compound	symmetry	system	theory	remark	ΔE_sub [eV]
ordered Si1.5Sn0.5C	P3m1	O on the C site (OC) (site 2 of 4), 1 in 12	DFT-PBEsol	-	-3.14
Cd6 Mg1 Se8 Zn1	I-4m2	S on the Se site (SSe) (next to 3 Cd and 1 Mg), 1 in 16	DFT-PBEsol	-	-0.23
Au1 F6 Sb1	P-1	H on the F site (HF) (site 2 of 3), 1 in 24	DFT-HSE06	-	2.53
Cd1 Hg2 Te3	Pm	Tl on the Hg site (TlHg) (site 3 of 4), 1 in 8	r2SCAN+D4	doubtful: this method may have relaxed the cell to another structure than the given one	0.41
Si2 Zr1	C2/c	Pb on the Si site (PbSi) (next to 4 Si and 4 Zr), 1 in 20	DFT-r2SCAN	-	1.44
C1 Ge1 Si1	I-4m2	P on the Si site (PSi), 1 in 10	PET-MAD-S 1.6 (machine-learned potential)	-	1.06
Cu1 Ge1 O3	-	Cr on the Cu site (CrCu) in a sheet, 1 in 6	DFT-PBEsol	-	-2.22
Ag1 Cr2 S4	I4_1/amd	Zn on the Ag site (ZnAg), 1 in 4	DFT-r2SCAN	-	-1.85
BaSn2F5I	Pmma	O substituting for F (site 3 of 3), 1 in 20	DFT-r2SCAN	-	3.17
half-Heusler TiPtGe	-	Au on the Ti site (AuTi), 1 in 8	rSCAN	doubtful: it includes the strain energy of another functional's geometry	4.37
Mg1 Pd2 Y1	P4/mmm	Pb on the Mg site (PbMg), 1 in 8	mBEEF	doubtful: it includes the strain energy of another functional's geometry	0.94
Cu1 Pt7	Fm-3m	Sc on the Pt site (ScPt) (next to 12 Pt), 1 in 28	r2SCAN+rVV10	-	-3.81
rhombohedral BaTiO3	R3m	Cd on the Ti site (CdTi), 1 in 7	SCAN	doubtful: it includes the strain energy of another functional's geometry	9.91
hexagonal InGaO3	-	Y on the In site (YIn), 1 in 6	DFT-HSE06	-	-5.02
Cl1 Se2	C2/m	Te on the Se site (TeSe) (3-fold site), 1 in 24	PET-MAD-S 1.6+D3(BJ) (machine-learned potential)	-	-0.35
fergusonite YNbO4	-	vanadium on the Y site, 1 in 8	BLYP	doubtful: it includes the strain energy of another functional's geometry	5.56
stannite Cu2HgGeS4	I-42m	Ca on the Hg site (CaHg), 1 in 4	DFT-HSE06	doubtful: it includes the strain energy of another functional's geometry	-3.50
Ge1 S2	I-42d	Ru on the Ge site (RuGe), 1 in 10	MACE-MPA-0 (machine-learned potential)	-	1.42
Cl2 F1 Rb1	Cm	Br on the F site (BrF), 1 in 9	DFT-r2SCAN	-	1.65
H4 I1 Na1 O2	P-1	Te on the I site (TeI), 1 in 6	r2SCAN+D3(BJ)-ATM	-	2.59
CrB-type ZrAl	-	Hf on the Zr site (HfZr), 1 in 12	DFT-HSE06	-	0.18
tistarite (Ti2O3)	-	Li on the Ti site (LiTi), 1 in 16	BEEF-vdW	-	-0.23
Co1 Hf1 In5	P4/mmm	Al on the In site (AlIn) (12-fold site), 1 in 20	DFT-r2SCAN	-	-0.13
Hf2 P1 Se2	R-3m	Nb on the Hf site (NbHf), 1 in 14	r2SCAN+D3(BJ)	-	1.27